First-principles data

[DFT (PBEsol)] Y8GaP3Se4 (R-3m), neutral selenium antisite on the phosphorus site (Se_P), 32 atoms per supercell: DOS within ~0.4 eV of EF = 0.329 states/eV per atom
[DFT (PBEsol)] Zr3Fe (P4/mmm), cobalt replacing iron (Co_Fe), 1 out of 8: DOS within ~0.4 eV of EF = 1.110 states/eV per atom, spin polarization P close to the Fermi level = -0.93 %, total spin moment per cell = 5.017 μ_B, largest single-site spin moment (m_max) = 0.836 μ_B
[HSE12s] Ru6CoAg (P4/mmm), Au substituting for Ag, 1 in 4: DOS within ~0.4 eV of EF = 0.827 states/eV per atom
[SG4] Cu3Ag4AuAl (Cm): DOS within ~0.4 eV of EF = 0.304 states/eV per atom